First-principles data

At the r2SCAN+rVV10 level, BaBi2HfO6 in R32 shows a direction-averaged hole mass m$_{h}$ (harmonic mean) of 0.498 m0.